DFT results

orthorhombic Zr3N4 in #62 (at 600 K) was studied in DFT (r2SCAN), where its phononic part of the thermal conductivity for heat flow along the crystallographic a axis equals 2.0 W/mK, its κL along b equals 4.3 W/mK and its phonon thermal conductivity parallel to c equals 2.4 W/mK.
monoclinic ZrVO4F in #12 (at 300 K) was studied in DFT (r2SCAN), where its lattice thermal conductivity (kL) equals 2.8 W/mK, its lattice thermal conductivity κ_pure of isotopically pure material equals 2.8 W/mK, its lattice thermal conductivity at a grain size of 100 nm equals 2.5 W/mK, its lattice component of thermal diffusivity equals 1.2 mm²/s, its heat capacity at constant volume (Cv) equals 2.31 MJ/(m³ K) and its Cv-weighted anharmonic phonon linewidth as % of frequency equals 4.9.
alpha-Ta5Si3 in #140 (at 600 K) was studied in DFT (r2SCAN) (remark: metallic, and in good metals electrons carry most of the heat; by r2SCAN, their part is 9.9 W/(m K) at 300 K; the lattice part leaves out scattering by electrons, so may be too high), where its lattice thermal conductivity (kL) equals 5.9 W/mK, its lattice thermal conductivity κ_pure of isotopically pure material equals 6.0 W/mK, its lattice thermal conductivity at a grain size of 100 nm equals 4.0 W/mK, its lattice component of thermal diffusivity equals 2.3 mm²/s, its heat capacity at constant volume (Cv) equals 2.55 MJ/(m³ K) and its Cv-weighted anharmonic phonon linewidth as % of frequency equals 1.5.
monoclinic GeAs (at 600 K) was studied in r2SCAN+rVV10, where its lattice thermal conductivity (kL) equals 6.8 W/mK, its lattice thermal conductivity κ_pure of isotopically pure material equals 6.9 W/mK, its lattice thermal conductivity at a grain size of 100 nm equals 4.1 W/mK, its lattice component of thermal diffusivity equals 3.9 mm²/s, its heat capacity at constant volume (Cv) equals 1.72 MJ/(m³ K) and its Cv-weighted anharmonic phonon linewidth as % of frequency equals 1.1.
orthorhombic MgCoSnO4 in #74 (at 300 K) was studied in r2SCAN+U, where its phononic part of the thermal conductivity for heat flow along the crystallographic a axis equals 21 W/mK, its κL along b equals 25 W/mK and its phonon thermal conductivity parallel to c equals 20 W/mK.
tetragonal Zn2CoO4 in #91 (at 300 K) was studied in r2SCAN+U, where its phononic part of the thermal conductivity for heat flow along the crystallographic a axis equals 12 W/mK, its κL along b equals 12 W/mK and its phonon thermal conductivity parallel to c equals 14 W/mK.
Zn3TeSe2 in Cc (at 300 K) was studied in r2SCAN+rVV10, where its phononic part of the thermal conductivity for heat flow along the crystallographic a axis equals 12 W/mK, its κL along b equals 10 W/mK and its phonon thermal conductivity parallel to c equals 12 W/mK.
Within DFT (r2SCAN), orthorhombic Sm2ZrS5 in #62 (at 300 K) is found to have a lattice thermal conductivity (kL) of 2.9 W/mK, a lattice thermal conductivity κ_pure of isotopically pure material of 3.0 W/mK, a lattice thermal conductivity at a grain size of 100 nm of 2.0 W/mK, a lattice component of thermal diffusivity of 1.6 mm²/s, a heat capacity at constant volume (Cv) of 1.80 MJ/(m³ K) and a Cv-weighted anharmonic phonon linewidth as % of frequency of 1.7.